Computed values

When CeCo2Ge2 (space group I4/mmm) is calculated with r2SCAN, the volume per atom is 17 Å3/atom.
We ran r2SCAN on La₂Au₄Ge₃Bi (space group P-4m2, #115) and found that its Bi 6p electron count per atom (filled states) is 3.3 and its band center ε_6p − EF of occupied Bi states is -3.63 eV.
We ran r2SCAN on TiPd₂Ag (space group P4/mmm, #123) and found that its volume per atom is 16 Å3/atom.
We ran r2SCAN on ThIrSi3 (space group I4mm) and found that its E_f is -0.9 eV/atom.